Computed values

Crystal & Symmetry & Functional & Remark & Energy of mixing from H2InI5 and H2InBr5 in the P1 structure [meV/atom] \\
\hline
H2InI2Br3 & P1 & LDA & doubtful: it includes the strain energy of another functional's geometry & 16.82 \\